Calculated properties

indium gallium zinc oxide InGaZnO4, oxygen recoil atom, layered Ga/Zn-ordered phase, b < a < c, coordinated to 1 Ga + 3 In, 182 atoms, T = 0 K, direction [-1 0.49 -0.37] at 60° to the closest bond, passing 0.8 Å from the Zn atom 3.7 Å along the path; r2SCAN molecular dynamics (remark: this method missed its lab check in oxides; may be off, as a trajectory didn't conserve energy well; may depend on the k-points and the cell's size; from the kinematics of one head-on collision with a free atom); lowest Xe ion impact energy that can deliver the threshold recoil for any residual damage 50.9 eV; threshold electron energy for any lasting knock-on damage 128 keV
amorphous Ga-Zn-O with Ga:Zn = 1:2, Zn atom (bonded to 3 O; to 4 O without the defect; 2.66 Å from the defect) at an O vacancy holding one H (charge +1; as H on metal; the missing O was bonded to 4 Zn; nearest metals Zn at 1.7 Å, Zn at 2.0 Å, Zn at 2.2 Å, Zn at 2.7 Å and Zn at 3.2 Å); r2SCAN (remark: such values missed their lab check; a learned potential made the glass); ⁶⁷Zn quadrupole coupling constant (C_Q) 41.6 MHz; quadrupole asymmetry parameter η 0.81
isolated Co adatom on 2 ML of pseudomorphic Ru on Ir(111); r2SCAN+rVV10 (remark: not checked against measurements; the added element's arrangement is assumed); E_d (hopping, easiest direction) 0.253 eV
α-cristobalite SiO2(101) with 4.9 single silanols per nm², band of the bend of OH bonded to Si (mixed with the Si-O stretch of OH bonded to Si; motion of the slab's own bonds; the 2nd highest in wavenumber of 3 such; one mode per cell) at the reacting site before the step Hf-O-H* + ZrCl4 → Hf-O-ZrCl3* + HCl (earlier: HfCl4 binds at O-H and loses Cl as HCl, then H2O replaces the grafted group's Cl with OH, releasing HCl (three times)), 1.6 nm² cell; PBEsol (remark: such values missed their lab check in r2SCAN+rVV10); harmonic vibrational wavenumber ν̃ 991 cm⁻¹
wurtzite GaN in P6_3mc, Sb incorporated on the Ga sublattice (Sb_{Ga}), defect charge +1, spin magnetic moment 1 μ_B; PBEsol; Sb self-force constant along the softest principal axis 20.8 eV/Å²; middle eigenvalue of the on-site force-constant matrix of Sb 21.5 eV/Å²; Sb self-force constant along the stiffest principal axis 21.5 eV/Å²
Si in Fd-3m, zinc replacing silicon at the Shockley partial of 30° character, Burgers vector 1/6⟨112⟩, line along ⟨110⟩, glide plane (111), core structure: glide set, with its core atoms paired along the line, one defect per 15.4 Å of line; r2SCAN (remark: this method missed its lab check); defect–dislocation binding energy at E_F = E_V + 0.14 eV, positive for attraction 1.05 eV; defect–dislocation binding energy at E_F = E_V + 0.73 eV, positive for attraction 0.47 eV
Sc+V co-substituted HfO2 with the tetragonal P42/nmc structure (cation-site fractions: 3.12% Sc, 3.12% V), zero pressure, one Hf30ScVO64 SQS; PBEsol (remark: the same calculation in r2SCAN+rVV10 missed its lab check; the cell is held, and may deform if free; linear only in small fields; functionals disagree widely); average low-frequency dielectric constant at constant strain 67.9; lowest principal static κ at fixed strain 20.6; intermediate principal static dielectric constant at constant strain 71.9; largest principal static dielectric constant at fixed strain 111.3
2H-AlN, Si–vacancy complex (Si_{Al}–V_{Al}), net magnetization 2 μB (q = 0), 1 μB (q = -1); DD-r2SCAN (remark: such barriers missed their lab check, and real ones can be far lower); Marcus activation energy for hole capture by the defect in charge state -1 0.94 eV